Relaxed structures from a DFT study of a Ga vacancy near the interface of Al2SiO5 on GaN(0001)

They can include metastable forms and reference structures, such as a clean host or a free molecule. Learned potentials proposed many of the starting structures, and made any amorphous part.

A periodic cell (Al30Ga74H4N75O76Si15, charge +2, net moment 1 μB), relaxed in r2SCAN:
274
Lattice="11.4785 0 0 -0.4415 11.47 0 0.5053 -0.5656 23.5528" pbc="T T T"
N 3.615 0.921 0.044
N 8.096 5.542 0.046
N 10.323 7.84 0.048
N 1.035 10.132 0.025
N 0.494 1.665 0.058
N 2.717 3.955 0.101
N 9.416 10.867 0.06
N 4.977 6.278 0.355
Ga 8.502 0.728 0.483
Ga 5.424 1.469 0.485
Ga 7.589 3.72 0.531
Ga 10.708 3.007 0.636
Ga 1.446 5.302 0.637
Ga 9.903 6.001 0.607
Ga 6.789 6.843 0.641
Ga 3.607 7.589 0.573
Ga 5.917 9.838 0.563
Ga 2.839 10.568 0.6
Ga 2.261 2.181 0.69
Ga 4.504 4.44 0.654
Ga 0.61 8.337 0.664
Ga 8.968 9.079 0.696
Ga -0.302 11.372 0.698
N 8.502 0.688 2.471
N 5.433 1.436 2.467
N 7.62 3.74 2.509
N 5.88 9.874 2.526
N 2.315 2.183 2.638
N 10.711 2.985 2.581
N 4.529 4.479 2.603
N 1.444 5.297 2.583
N 9.844 6.038 2.562
N 6.758 6.811 2.595
N 3.632 7.57 2.56
N 0.581 8.332 2.594
N 8.968 9.097 2.617
N 2.779 10.605 2.55
N -0.319 11.367 2.617
Ga 6.75 0.182 3.167
Ga 3.68 0.915 3.155
Ga 0.543 1.693 3.213
Ga 8.933 2.467 3.167
Ga 5.867 3.211 3.172
Ga 2.755 3.988 3.182
Ga 11.158 4.768 3.213
Ga 8.072 5.516 3.19
Ga 4.972 6.287 3.18
Ga 1.895 7.061 3.248
Ga 10.289 7.816 3.228
Ga 7.187 8.596 3.216
Ga 4.111 9.347 3.19
Ga 1.025 10.112 3.238
Ga 9.376 10.892 3.213
N 6.752 0.175 5.132
N 3.833 0.747 5.077
N 0.319 1.626 5.128
N 8.93 2.465 5.128
N 5.858 3.226 5.132
N 2.805 4.221 5.098
N 8.06 5.525 5.145
N 4.969 6.297 5.139
N 11.147 4.768 5.162
N 1.878 7.073 5.191
N 10.277 7.829 5.176
N 7.173 8.596 5.162
N 4.094 9.343 5.152
N 1.002 10.113 5.189
N 9.378 10.88 5.165
Ga 8.51 0.688 5.802
Ga 5.455 1.467 5.811
Ga 10.669 3.018 5.819
Ga 7.617 3.744 5.782
Ga 4.572 4.512 5.804
Ga 1.398 5.302 5.836
Ga 9.819 6.047 5.79
Ga 6.731 6.806 5.783
Ga 3.657 7.559 5.813
Ga 0.554 8.339 5.844
Ga 8.935 9.092 5.81
Ga 5.849 9.865 5.806
Ga 11.585 -0.141 5.867
Ga 2.75 10.571 5.86
N 8.506 0.686 7.747
N 5.396 1.459 7.74
N 7.603 3.733 7.729
N 4.516 4.512 7.737
N 9.834 6.038 7.728
N 6.711 6.8 7.728
N 11.569 -0.109 7.81
N 10.692 2.982 7.751
N 1.428 5.284 7.762
N 3.647 7.561 7.754
N 0.566 8.361 7.791
N 8.933 9.089 7.757
N 5.832 9.867 7.755
N 2.749 10.602 7.804
N 2.304 2.201 8.056
Ga 8.054 5.535 8.326
Ga 6.732 0.187 8.367
Ga 3.683 0.883 8.436
Ga 0.469 1.679 8.423
Ga 8.927 2.472 8.394
Ga 5.829 3.246 8.386
Ga 2.766 4.055 8.41
Ga 11.146 4.763 8.387
Ga 4.954 6.289 8.416
Ga 1.889 7.072 8.414
Ga 10.274 7.822 8.387
Ga 7.16 8.579 8.386
Ga 9.343 10.858 8.444
Ga 4.083 9.318 8.452
Ga 0.991 10.13 8.509
N 8.066 5.546 10.246
N 6.713 0.221 10.285
N 8.94 2.486 10.347
N 5.809 3.26 10.32
N 11.158 4.751 10.324
N 1.888 7.06 10.341
N 10.301 7.809 10.319
N 7.143 8.57 10.325
N 3.643 0.907 10.398
N 0.486 1.683 10.379
N 2.736 4.011 10.371
N 4.933 6.262 10.365
N 4.07 9.299 10.399
N 9.304 10.853 10.41
N 0.974 10.164 10.511
Ga 2.281 2.202 10.889
Ga 7.592 3.792 10.867
Ga 9.821 6.037 10.872
Ga 6.712 6.778 10.905
Ga 5.844 9.882 10.934
Ga 8.44 0.708 10.985
Ga 5.409 1.462 10.959
Ga 10.685 3.005 10.997
Ga 1.422 5.304 10.974
Ga 0.57 8.317 10.98
Ga 8.908 9.018 11.03
Ga 11.474 -0.079 11.074
Ga 4.503 4.51 11.051
Ga 3.635 7.522 11.13
Ga 2.809 10.585 11.136
H 9.05 8.702 12.515
O 5.986 10.361 12.642
O 2.224 2.071 12.748
O 7.554 3.822 12.71
O 9.772 5.664 12.71
O 6.81 6.394 12.685
O 8.347 1.072 12.849
O 5.45 1.81 12.812
O 0.919 8.182 12.8
O 11.065 0.354 12.912
O 11.09 3.147 12.889
O 4.145 4.158 12.893
O 1.156 5.466 12.856
O 3.537 7.083 12.902
O 3.284 10.47 12.901
Al 7.11 2.252 13.422
Al 0.599 1.76 13.51
Al 11.125 4.824 13.489
Al 8.168 5.431 13.509
Al 3.857 2.24 13.597
Al 2.102 6.686 13.788
Al 9.487 0.158 13.914
Si 6.415 10.067 14.132
O 8.101 10.077 14.058
Si 0.509 8.84 14.228
Al 6.327 7.038 14.292
Si 4.237 4.775 14.42
O 1.295 10.234 14.446
Si 2.836 10.818 14.392
O 10.455 8.922 14.545
O 8.106 7.036 14.612
O 5.891 8.636 14.64
O 3.449 0.918 14.681
O 8.692 4.471 14.883
O 5.509 5.608 14.85
Al 8.796 8.629 14.902
O 2.882 5.495 15.046
O 7.13 2.327 15.099
O 4.065 3.262 15.114
O 1.11 7.553 15.119
O 6.447 -0.309 15.217
O 0.746 1.675 15.179
O 11.164 5.221 15.26
O 9.71 0.697 15.508
O 3.502 10.275 15.846
Si 9.729 4.727 16.011
Al 11.528 6.737 16.459
O 8.524 9.154 16.495
Al 0.964 0.754 16.559
Si 6.639 2.408 16.573
Al 5.525 -0.337 16.661
Al 3.515 2.361 16.671
O 5.25 1.519 16.844
O 10.057 3.333 16.823
O 1.718 3.473 16.857
Al 2.702 5.008 16.877
O 9.677 6.09 16.938
O 0.675 10.513 16.883
Al 9.439 1.35 17.035
O 6.536 3.882 17.167
O 2.602 0.935 17.279
O 1.43 6.152 17.417
Al 2.569 10.609 17.378
O 3.857 6.581 17.464
O 6.737 6.82 17.529
O 11.09 8.096 17.484
O 7.734 1.643 17.59
Al 11.68 3.216 17.637
O 3.898 3.843 17.713
O 11.268 1.377 17.883
Si 8.106 9.697 17.906
O 6.508 10.188 17.89
Si 0.334 9.383 18.017
O 9.356 -0.303 18.24
Al 8.43 6.757 18.164
Si 5.3 6.89 18.207
O 1.98 9.022 18.193
O 4.127 10.781 18.21
Al 2.436 7.299 18.383
Al 5.451 4.013 18.492
O 8.373 8.418 18.899
O 11.325 4.178 19.044
O 4.879 8.187 19.088
Al 5.286 9.885 19.133
Al 10.722 0.151 19.27
O 8.79 5.34 19.27
O 5.37 5.607 19.293
O 11.218 10.189 19.251
Al 7.561 1.92 19.45
O 9.224 2.601 19.427
Si 9.805 4.156 19.619
O 6.141 2.933 19.679
O 2.238 6.931 20.014
O 7.405 0.354 20.233
O 10.694 0.939 20.907
O 5.478 10.004 20.935
Al 5.606 6.017 20.989
O 10.22 3.887 21.246
O 1.766 -0.358 21.298
O 1.441 2.578 21.316
O 2.432 4.707 21.32
O 9.478 7.235 21.281
O 6.394 7.529 21.252
O 3.006 9.11 21.34
O 7.725 2.477 21.372
O 0.317 8.632 21.425
O 8.139 9.814 21.353
Al 9.471 2.228 21.514
O 4.596 2.401 21.459
O 0.456 6.054 21.477
Si 2.438 6.339 21.491
Si 6.875 10.788 21.455
Si 6.147 2.993 21.573
Al 0.535 4.231 21.584
O 4.109 6.709 21.59
Al 8.01 8.1 21.614
Al 4.647 8.497 21.621
Al 0.84 0.999 21.746
O 6.164 4.609 21.714
Al 3.094 3.159 21.8
Si 10.957 7.31 21.849
Si 1.573 9.612 21.801
H 4.069 0.389 22.576
H 8.602 5.013 22.579
H 9.909 10.229 22.593
N 7.223 -0.362 23.236
N 9.493 1.94 23.413
N 2.35 6.53 23.385
N 6.311 2.683 23.456
N 11.726 4.177 23.511
N 7.779 8.021 23.543
N 4.68 8.763 23.515

A periodic cell (Al30Ga74H4N75O76Si15, net moment 3 μB), relaxed in r2SCAN:
274
Lattice="11.4785 0 0 -0.4415 11.47 0 0.5053 -0.5656 23.5528" pbc="T T T"
N 3.592 0.922 0.022
N 7.24 8.607 0.041
N 0.996 10.133 0.032
N 0.472 1.663 0.056
N 2.698 3.964 0.08
N 8.077 5.554 0.076
N 10.285 7.846 0.06
N 9.384 10.872 0.075
Ga 8.463 0.725 0.502
Ga 5.392 1.496 0.487
Ga 7.575 3.734 0.549
Ga 3.641 7.533 0.537
Ga 10.69 3.005 0.643
Ga 4.514 4.517 0.571
Ga 1.416 5.297 0.619
Ga 9.879 6.005 0.607
Ga 6.699 6.828 0.623
Ga 5.85 9.833 0.563
Ga 2.821 10.549 0.579
Ga 2.248 2.19 0.675
Ga 0.588 8.33 0.654
Ga 8.939 9.081 0.722
Ga -0.327 11.377 0.712
N 8.479 0.688 2.484
N 5.407 1.447 2.464
N 7.605 3.74 2.517
N 4.52 4.496 2.539
N 3.618 7.557 2.534
N 5.848 9.882 2.53
N 2.758 10.609 2.538
N 2.302 2.188 2.608
N 10.698 2.981 2.587
N 1.425 5.294 2.568
N 9.829 6.039 2.567
N 6.726 6.811 2.581
N 0.565 8.329 2.588
N 8.951 9.101 2.639
N -0.337 11.376 2.628
Ga 6.72 0.189 3.17
Ga 3.65 0.921 3.167
Ga 0.547 1.702 3.243
Ga 8.921 2.469 3.176
Ga 5.838 3.227 3.158
Ga 2.754 3.99 3.164
Ga 11.146 4.767 3.212
Ga 8.049 5.527 3.181
Ga 4.949 6.284 3.172
Ga 1.886 7.056 3.233
Ga 10.277 7.815 3.231
Ga 7.159 8.595 3.205
Ga 4.08 9.338 3.177
Ga 1.009 10.112 3.233
Ga 9.361 10.898 3.228
N 6.736 0.183 5.135
N 3.786 0.78 5.08
N 0.368 1.645 5.146
N 8.924 2.47 5.135
N 5.844 3.232 5.12
N 2.791 4.185 5.078
N 8.049 5.528 5.141
N 4.957 6.29 5.133
N 4.074 9.338 5.144
N 11.137 4.768 5.161
N 1.865 7.065 5.181
N 10.267 7.829 5.18
N 7.158 8.595 5.159
N 0.989 10.11 5.184
N 9.369 10.883 5.175
Ga 8.498 0.692 5.798
Ga 5.412 1.473 5.797
Ga 10.686 3.003 5.811
Ga 7.603 3.743 5.772
Ga 4.537 4.501 5.791
Ga 1.405 5.276 5.816
Ga 9.813 6.042 5.783
Ga 6.714 6.804 5.772
Ga 3.644 7.555 5.799
Ga 0.551 8.338 5.835
Ga 8.924 9.097 5.801
Ga 5.829 9.869 5.789
Ga 2.739 10.597 5.84
Ga 11.588 -0.112 5.855
N 8.501 0.686 7.749
N 5.389 1.462 7.733
N 7.598 3.734 7.726
N 4.509 4.512 7.731
N 9.831 6.038 7.727
N 6.705 6.797 7.723
N 3.645 7.558 7.746
N 5.826 9.868 7.744
N 11.564 -0.107 7.809
N 10.688 2.983 7.751
N 1.429 5.279 7.752
N 0.567 8.357 7.789
N 8.929 9.091 7.755
N 2.747 10.603 7.793
N 2.301 2.199 7.987
Ga 6.721 0.193 8.349
Ga 8.051 5.534 8.316
Ga 3.649 0.909 8.403
Ga 0.507 1.691 8.392
Ga 8.93 2.474 8.384
Ga 5.82 3.247 8.375
Ga 2.753 4.013 8.383
Ga 11.15 4.76 8.376
Ga 4.946 6.281 8.408
Ga 1.889 7.059 8.401
Ga 10.273 7.823 8.374
Ga 7.153 8.579 8.366
Ga 4.073 9.321 8.432
Ga 9.346 10.862 8.437
Ga 0.991 10.135 8.491
N 8.072 5.548 10.243
N 6.713 0.224 10.271
N 8.942 2.49 10.344
N 5.812 3.264 10.319
N 11.165 4.755 10.324
N 1.896 7.054 10.334
N 10.306 7.812 10.312
N 7.142 8.567 10.306
N 3.646 0.9 10.393
N 0.486 1.686 10.373
N 2.743 4.014 10.371
N 4.939 6.258 10.365
N 4.072 9.293 10.385
N 9.306 10.851 10.417
N 0.979 10.166 10.504
Ga 5.404 1.462 10.944
Ga 2.285 2.2 10.865
Ga 7.595 3.795 10.861
Ga 9.829 6.04 10.866
Ga 6.716 6.778 10.897
Ga 5.844 9.882 10.902
Ga 8.438 0.711 10.972
Ga 10.693 3.004 10.989
Ga 1.433 5.299 10.972
Ga 0.581 8.319 10.958
Ga 8.905 9.014 11.018
Ga 11.483 -0.069 11.063
Ga 4.498 4.507 11.053
Ga 3.641 7.52 11.123
Ga 2.819 10.585 11.127
H 9.007 8.642 12.496
O 6.015 10.354 12.609
O 2.232 2.092 12.738
O 7.569 3.834 12.709
O 9.789 5.679 12.713
O 6.835 6.409 12.685
O 8.348 1.088 12.841
O 5.454 1.817 12.803
O 0.96 8.176 12.769
O 11.087 0.37 12.917
O 11.095 3.159 12.896
O 4.16 4.163 12.923
O 1.184 5.455 12.874
O 3.571 7.074 12.902
O 3.309 10.407 12.893
Al 7.108 2.263 13.414
Al 0.62 1.78 13.514
Al 11.137 4.834 13.498
Al 8.186 5.433 13.515
Al 3.86 2.241 13.601
Al 2.151 6.661 13.8
Al 9.505 0.187 13.895
O 8.138 10.097 14.021
Si 6.449 10.085 14.1
Si 0.55 8.824 14.194
Al 6.345 7.047 14.289
O 1.327 10.212 14.445
Si 2.872 10.79 14.381
Si 4.275 4.765 14.455
O 10.491 8.884 14.484
O 3.46 0.889 14.636
O 8.121 7.039 14.627
O 5.936 8.656 14.628
O 8.75 4.481 14.888
O 5.558 5.6 14.856
Al 8.831 8.636 14.857
O 7.111 2.406 15.084
O 4.082 3.25 15.14
O 2.948 5.516 15.109
O 1.157 7.547 15.095
O 6.471 -0.273 15.161
O 0.792 1.737 15.189
O 11.192 5.25 15.274
O 9.732 0.757 15.476
O 3.55 10.278 15.848
Si 9.761 4.761 16.038
Al 0.095 6.76 16.442
O 8.626 9.237 16.429
Al 1.059 0.829 16.571
Si 6.67 2.445 16.577
Al 5.609 -0.366 16.651
O 5.301 1.53 16.842
Al 3.622 2.411 16.756
O 10.106 3.374 16.865
O 0.755 10.583 16.88
Al 9.491 1.38 17.017
O 1.773 3.52 16.977
Al 2.779 5.056 16.973
O 9.694 6.119 16.963
O 6.609 3.9 17.221
O 2.685 0.985 17.3
O 1.46 6.188 17.428
O 11.153 8.154 17.412
Al 2.653 10.645 17.395
O 7.77 1.609 17.525
Al 0.238 3.248 17.711
O 3.89 6.622 17.694
O 6.709 6.793 17.731
O 4.009 3.897 17.753
Si 8.142 9.709 17.839
O 6.528 10.138 17.759
O 11.31 1.397 17.886
Si 0.386 9.431 17.978
O 9.361 -0.271 18.24
Al 8.429 6.743 18.232
O 2.022 9.066 18.2
O 4.207 10.816 18.218
Si 5.319 6.908 18.523
Al 2.41 7.335 18.452
Al 5.565 4.089 18.595
O 8.436 8.453 18.833
O 11.317 4.107 19.172
Al 5.44 10.073 19.219
O 11.238 10.202 19.216
Al 10.747 0.158 19.255
O 8.82 5.311 19.272
O 4.964 8.312 19.281
Al 7.541 1.726 19.381
O 9.166 2.541 19.432
O 5.385 5.592 19.549
O 6.203 2.819 19.636
Si 9.754 4.088 19.661
O 7.09 0.079 19.962
O 2.066 6.964 20.055
O 10.682 0.903 20.908
O 5.353 10.026 21.084
O 1.748 -0.373 21.295
O 7.669 1.972 21.337
O 1.419 2.564 21.298
O 10.112 3.81 21.29
O 2.329 4.725 21.302
O 9.388 7.301 21.296
O 6.359 7.496 21.34
O 8.046 9.858 21.34
O 4.613 2.613 21.41
O 0.234 8.644 21.445
O 2.933 9.044 21.357
Al 9.437 2.138 21.544
Si 6.245 2.934 21.507
O 6.705 4.477 21.495
Al 5.676 5.874 21.501
O 0.274 6.018 21.463
Si 2.428 6.352 21.494
O 4.058 6.677 21.498
Al 4.613 8.435 21.52
Si 6.759 10.803 21.477
Al 0.458 4.23 21.555
Al 7.934 8.14 21.691
Al 0.834 0.989 21.753
Al 3.051 3.204 21.785
Si 1.522 9.589 21.808
Si 10.874 7.313 21.854
H 4.048 0.357 22.553
H 8.543 5 22.608
H 9.89 10.229 22.608
N 7.184 -0.342 23.252
N 9.469 1.931 23.435
N 6.32 2.692 23.41
N 2.317 6.522 23.365
N 11.693 4.168 23.502
N 5.479 5.717 23.525
N 4.635 8.734 23.489

A periodic cell (Al30Ga74H4N75O76Si15, charge +1, net moment 4 μB), relaxed in r2SCAN:
274
Lattice="11.4785 0 0 -0.4415 11.47 0 0.5053 -0.5656 23.5528" pbc="T T T"
N 3.591 0.922 0.025
N 7.24 8.607 0.036
N 0.996 10.131 0.027
N 0.471 1.663 0.059
N 2.696 3.962 0.083
N 8.076 5.554 0.073
N 10.285 7.847 0.056
N 9.382 10.87 0.069
Ga 8.462 0.724 0.49
Ga 5.394 1.495 0.476
Ga 7.574 3.735 0.54
Ga 3.641 7.533 0.521
Ga 10.684 3.01 0.627
Ga 4.516 4.518 0.559
Ga 1.411 5.3 0.603
Ga 9.878 6.005 0.595
Ga 6.699 6.829 0.613
Ga 0.587 8.33 0.645
Ga 5.851 9.832 0.551
Ga 2.821 10.543 0.562
Ga 2.245 2.189 0.667
Ga 8.938 9.079 0.712
Ga -0.33 11.371 0.697
N 8.479 0.688 2.479
N 5.41 1.447 2.459
N 7.602 3.741 2.513
N 4.522 4.498 2.533
N 3.618 7.556 2.529
N 5.848 9.881 2.525
N 2.757 10.606 2.53
N 2.3 2.189 2.62
N 10.691 2.985 2.578
N 1.421 5.298 2.56
N 9.828 6.039 2.562
N 6.726 6.811 2.576
N 0.563 8.331 2.584
N 8.949 9.099 2.633
N -0.341 11.371 2.619
Ga 3.659 0.912 3.133
Ga 5.838 3.228 3.146
Ga 2.754 4.003 3.13
Ga 6.722 0.186 3.158
Ga 0.529 1.699 3.2
Ga 8.914 2.469 3.162
Ga 11.143 4.769 3.2
Ga 8.049 5.528 3.171
Ga 4.951 6.288 3.157
Ga 1.885 7.06 3.22
Ga 10.275 7.815 3.221
Ga 7.158 8.594 3.194
Ga 4.082 9.335 3.162
Ga 1.008 10.111 3.221
Ga 9.356 10.895 3.213
N 6.736 0.179 5.129
N 3.818 0.748 5.06
N 0.307 1.626 5.118
N 8.917 2.466 5.129
N 5.841 3.231 5.117
N 2.802 4.227 5.059
N 8.049 5.527 5.137
N 4.956 6.295 5.126
N 4.076 9.34 5.138
N 11.138 4.766 5.156
N 1.867 7.07 5.175
N 10.267 7.829 5.175
N 7.157 8.596 5.152
N 0.989 10.113 5.18
N 9.364 10.883 5.167
Ga 8.496 0.69 5.797
Ga 5.436 1.473 5.797
Ga 10.659 3.018 5.811
Ga 7.601 3.747 5.769
Ga 4.556 4.513 5.792
Ga 1.394 5.296 5.816
Ga 9.81 6.045 5.779
Ga 6.718 6.805 5.768
Ga 3.645 7.557 5.797
Ga 0.547 8.336 5.831
Ga 8.922 9.091 5.797
Ga 5.832 9.865 5.787
Ga 2.739 10.572 5.844
Ga 11.575 -0.14 5.858
N 8.502 0.687 7.746
N 5.385 1.463 7.733
N 10.689 2.983 7.748
N 7.595 3.733 7.723
N 4.508 4.51 7.731
N 9.832 6.036 7.722
N 6.705 6.796 7.718
N 3.644 7.557 7.743
N 5.825 9.867 7.742
N 11.565 -0.108 7.808
N 1.428 5.277 7.75
N 0.565 8.359 7.785
N 8.929 9.09 7.75
N 2.744 10.604 7.794
N 2.301 2.201 8.078
Ga 8.051 5.535 8.318
Ga 6.725 0.189 8.351
Ga 3.68 0.88 8.44
Ga 0.464 1.68 8.425
Ga 8.923 2.474 8.389
Ga 5.823 3.248 8.385
Ga 2.764 4.056 8.419
Ga 11.146 4.763 8.384
Ga 4.951 6.286 8.412
Ga 1.887 7.065 8.404
Ga 10.271 7.821 8.375
Ga 7.153 8.577 8.368
Ga 4.077 9.314 8.437
Ga 9.339 10.857 8.441
Ga 0.989 10.131 8.501
N 8.072 5.547 10.241
N 6.712 0.225 10.269
N 8.943 2.489 10.345
N 5.811 3.263 10.323
N 11.165 4.753 10.325
N 1.893 7.052 10.332
N 10.304 7.811 10.309
N 7.141 8.567 10.305
N 3.645 0.9 10.406
N 0.487 1.687 10.383
N 2.742 4.014 10.384
N 4.938 6.257 10.366
N 4.07 9.292 10.386
N 9.307 10.852 10.416
N 0.978 10.167 10.505
Ga 2.285 2.202 10.895
Ga 7.596 3.796 10.868
Ga 9.826 6.04 10.872
Ga 6.717 6.778 10.902
Ga 5.844 9.88 10.907
Ga 8.437 0.709 10.979
Ga 5.411 1.462 10.959
Ga 10.687 3.009 11.006
Ga 1.426 5.304 10.989
Ga 0.576 8.316 10.963
Ga 8.904 9.012 11.021
Ga 11.481 -0.075 11.078
Ga 4.506 4.511 11.074
Ga 3.638 7.518 11.128
Ga 2.816 10.574 11.143
H 9.008 8.643 12.497
O 6.024 10.368 12.606
O 7.571 3.832 12.712
O 9.789 5.677 12.713
O 6.834 6.404 12.685
O 8.353 1.088 12.842
O 5.457 1.817 12.809
O 2.231 2.091 12.753
O 0.958 8.178 12.764
O 11.088 0.371 12.919
O 11.096 3.158 12.899
O 4.16 4.159 12.93
O 1.179 5.452 12.882
O 3.566 7.063 12.9
O 3.316 10.398 12.898
Al 7.114 2.262 13.422
Al 0.616 1.78 13.531
Al 11.13 4.833 13.514
Al 8.188 5.432 13.524
Al 3.864 2.235 13.616
Al 2.155 6.65 13.813
Al 9.504 0.182 13.902
O 8.139 10.093 14.023
Si 6.45 10.086 14.099
Si 0.549 8.82 14.194
Al 6.344 7.046 14.291
O 1.328 10.208 14.444
Si 2.873 10.781 14.389
Si 4.279 4.759 14.466
O 10.489 8.879 14.478
O 3.461 0.88 14.637
O 8.119 7.034 14.627
O 5.93 8.656 14.613
O 8.776 4.473 14.882
O 5.564 5.594 14.857
Al 8.832 8.631 14.863
O 7.117 2.411 15.089
O 4.085 3.245 15.148
O 2.952 5.511 15.116
O 1.159 7.545 15.093
O 6.472 -0.272 15.159
O 0.795 1.745 15.202
O 11.2 5.252 15.285
O 9.735 0.765 15.476
O 3.553 10.272 15.852
Si 9.768 4.762 16.049
Al 0.097 6.764 16.446
O 8.625 9.233 16.432
Al 1.068 0.843 16.587
Si 6.678 2.448 16.583
Al 5.614 -0.367 16.654
O 5.311 1.531 16.848
Al 3.636 2.412 16.772
O 10.11 3.383 16.889
O 0.759 10.594 16.882
Al 9.498 1.376 17.023
O 1.772 3.523 17.001
Al 2.779 5.056 16.986
O 9.692 6.125 16.965
O 6.62 3.903 17.225
O 2.695 0.99 17.309
O 1.46 6.193 17.432
O 11.154 8.164 17.404
Al 2.656 10.648 17.399
O 7.779 1.612 17.529
Al 0.239 3.254 17.74
O 3.89 6.625 17.697
O 6.706 6.801 17.73
O 4.017 3.902 17.756
Si 8.142 9.71 17.841
O 6.529 10.137 17.757
O 11.311 1.401 17.898
Si 0.388 9.437 17.976
O 9.365 -0.271 18.238
Al 8.427 6.749 18.232
O 2.023 9.07 18.199
O 4.211 10.819 18.219
Si 5.319 6.913 18.525
Al 2.411 7.342 18.451
Al 5.573 4.095 18.596
O 8.434 8.456 18.84
O 11.32 4.106 19.21
Al 5.442 10.077 19.219
O 11.241 10.201 19.219
Al 10.748 0.154 19.259
O 8.815 5.315 19.272
O 4.961 8.314 19.291
Al 7.539 1.723 19.381
O 9.162 2.544 19.451
O 6.202 2.819 19.638
O 5.389 5.596 19.551
Si 9.744 4.095 19.674
O 7.094 0.075 19.956
O 2.068 6.969 20.053
O 10.68 0.902 20.911
O 5.354 10.03 21.086
O 1.749 -0.37 21.298
O 7.66 1.96 21.342
O 1.417 2.563 21.297
O 10.095 3.819 21.304
O 2.33 4.724 21.298
O 9.389 7.296 21.293
O 6.361 7.495 21.339
O 8.05 9.861 21.343
O 4.61 2.608 21.415
O 0.233 8.647 21.442
O 2.935 9.047 21.356
Al 9.43 2.139 21.535
Si 6.242 2.93 21.5
Al 0.453 4.23 21.527
O 6.703 4.473 21.497
Al 5.677 5.873 21.491
O 0.282 6.022 21.462
Si 2.425 6.351 21.488
O 4.057 6.675 21.5
Al 4.616 8.433 21.502
Si 6.761 10.805 21.473
Al 7.936 8.141 21.68
Al 0.831 0.989 21.751
Al 3.049 3.202 21.78
Si 10.875 7.314 21.847
Si 1.522 9.589 21.801
H 4.043 0.362 22.556
H 8.544 5 22.605
H 9.886 10.227 22.602
N 7.184 -0.344 23.251
N 9.465 1.931 23.431
N 6.319 2.692 23.411
N 2.317 6.522 23.362
N 11.691 4.169 23.491
N 5.48 5.716 23.523
N 4.636 8.733 23.483
